First-principles data

orthorhombic ScPdSi (001) surface (space group Pnma, orthorhombic), film thickness 7.5 Å
functional: PBEsol
workfunction: 3.53 eV

tetragonal TiCoNiZn (100) surface (space group I4̄m2, tetragonal), film thickness 3.8 Å
functional: r²SCAN
workfunction: 4.24 eV

hexagonal Ni₆Ge₂Si (101̄0) surface (space group P6̄2m, hexagonal), film thickness 11.1 Å
functional: PBEsol
calculated Eg: 0.00 eV

Y8CP3S4 (space group R-3m)
functional: r²SCAN
near-Fermi-level density of states (DOS, window half-width ≈ 0.4 eV): 0.263 states/eV per atom

Mg₂PdSn₂, (101) slab, thickness ≈ 9 Å, indices referred to the ordered cell, In substituted for the outermost Mg
functional: optB88-vdW
workfunction: 4.30 eV

tetragonal RuPd₂NiGe₂ (100) surface (space group P4₂/nmc, tetragonal), film thickness 7.3 Å
functional: r²SCAN
γ_surf: 1.57 J m-2

tetragonal Ca₂HfPt₇P₃ (space group I4̄m2, tetragonal), neutral P antisite on the Pt site (site 1 of 4), 26-atom simulation cell, with respect to the elemental phases
functional: r²SCAN
defect formation energy: 2.36 eV

monoclinic Ag₂HgSnS₃Te (space group Cm, monoclinic)
functional: HISS
calculated minimum vertical band gap: 1.074 eV

tetragonal TiTaNb₂Co₈ (space group P4̄m2, tetragonal), neutral Nb antisite on the Co site (site 2 of 2), periodic cell with 24 atoms
functional: BEEF-vdW
near-Fermi-level density of states (DOS, window half-width ≈ 0.4 eV): 1.460 states/eV per atom
spin polarisation of the electronic states near the Fermi level: -7.64 %
total spin magnetic moment of the cell: 3.826 Bohr magnetons
largest single-site spin moment (m_max): 0.491 Bohr magnetons

SrRuSn3 (space group I4mm), Pb substituting for Sn (6-fold site), 1 in 15
functional: HSE06
substitutional energy: 0.38 eV

monoclinic Ga₅AlN₂P₄ (space group Cm, monoclinic), neutral P antisite on the Ga site (site 5 of 5), 36-atom simulation cell, with respect to the elemental phases
functional: LDA
remark: doubtful: it includes the strain energy of another functional's geometry
defect formation energy: 2.01 eV

rhombohedral V₃RuTe₆ (space group R3̄, rhombohedral)
functional: r²SCAN
remark: not the ground state
net magnetic moment μ: 0.56 μB per atom

rhombohedral PdCuO₂ (space group R3̄m, rhombohedral)
functional: PBEsol
near-Fermi-level density of states (DOS, window half-width ≈ 0.4 eV): 0.767 states/eV per atom

rhombohedral Mg₂CrMn₃S₈ (space group R3̄m, rhombohedral), neutral Cr antisite on the Mg site, periodic cell with 28 atoms
functional: PBEsol
average outward movement of the atoms coordinating the defect site: -0.106 angstrom
maximum host-atom displacement: 0.157 angstrom

trigonal KPbIrH₆ (space group P3m1, trigonal)
functional: r²SCAN
calculated largest spacing between adjacent energy levels near the Fermi level: 2.222 eV
calculated occupied-unoccupied gap: 2.222 eV

tetragonal In₂SbBi (space group P4̄m2, tetragonal), neutral Sb antisite on the In site, 32-atom simulation cell, with respect to the elemental phases
functional: r2SCAN+D4
defect formation energy: 1.54 eV

MnFe5CoGe (space group Pm)
functional: r²SCAN
mean Fe–neighbor distance (8 nearest neighbors): 2.491 angstrom
mean Mn–neighbor distance (8 nearest neighbors): 2.523 angstrom

ζ-Cu₁₀Sn₃ (space group P6₃/m, hexagonal)
functional: LDA
formation energy per atom: 0.00 eV/atom

monoclinic PbSnSeTe (space group P2/m, monoclinic), neutral Sn-site vacancy, 32-atom simulation cell, with respect to the elemental phases
functional: PET-MAD-S 1.6 (machine-learned potential)
defect formation energy: 0.43 eV

B2 CaPd, neutral interstitial N atom, 32-site supercell, μ_Ca at the Ca-rich limit
functional: r²SCAN
defect formation energy: -0.33 eV

Pd2Ag5 (space group C2/m), Pb substituting for Ag (site 1 of 3), 1 in 20
functional: MS0
remark: doubtful: it includes the strain energy of another functional's geometry
substitutional energy: -0.06 eV

beta-nickel monoaluminide, Si dopant on a Ni site, site fraction 1/16
functional: OFR2
remark: doubtful: it includes the strain energy of another functional's geometry
substitutional energy: 2.23 eV

tetragonal Cs₂TlVSe₄ (001) surface (space group I4̄2m, tetragonal), film thickness 11.5 Å
functional: HSE06
VBM depth below vacuum: 5.23 eV

Sc3MnAl3Si2 (space group P-62m), (10-10) surface, 22.8 Å film
functional: LDA
remark: not the ground state
near-Fermi-level density of states (DOS, window half-width ≈ 0.2 eV): 0.721 states/eV per atom
spin polarisation of the electronic states near the Fermi level: -46.48 %
largest single-site spin moment (m_max): 1.753 Bohr magnetons

cubic Sr₂AuSb (110) surface (space group Fm3̄m, cubic), film thickness 5.5 Å
functional: PBEsol
VBM depth below vacuum: 3.05 eV

monoclinic MgZnSSe (space group Cm, monoclinic)
functional: r2SCAN+rVV10
calculated largest spacing between adjacent energy levels near the Fermi level: 2.626 eV
calculated occupied-unoccupied gap: 2.626 eV

monoclinic Pd₂As₃N (space group P2₁, monoclinic)
functional: SCAN
remark: doubtful: it includes the strain energy of another functional's geometry
mixing enthalpy with respect to Pa3̄ PdN₂ and Pa3̄ PdAs₂: 200.4 meV/atom

tetragonal Zr₂Ni₂Sn (100) surface (space group P4₂/mnm, tetragonal), film thickness 10.5 Å
functional: r²SCAN
workfunction: 3.59 eV

tetragonal Ga₃AlN₄ (space group I4̄2m, tetragonal), neutral Al-site vacancy, periodic cell with 32 atoms
functional: r²SCAN
total spin magnetic moment of the cell: 3 Bohr magnetons
largest single-site spin moment (m_max): 0.500 Bohr magnetons

rhombohedral Pb₃Sn₂Se₄Te (112̄0) surface (space group R3m, rhombohedral), film thickness 6.5 Å
functional: PET-MAD-S 1.6 (machine-learned potential)
γ_surf: 0.45 J m-2

monoclinic Ba₃NF₃ (010) surface (space group P2₁/m, monoclinic), film thickness 4.0 Å
functional: HSE06
VBM depth below vacuum: 2.73 eV

tetragonal iron hemiboride (100) surface (space group I4/mcm, tetragonal), film thickness 10.0 Å
functional: HSE06
calculated Eg: 0.00 eV
experiment: bulk Fe2B (I4/mcm): band gap = 0 eV (a metal, no gap)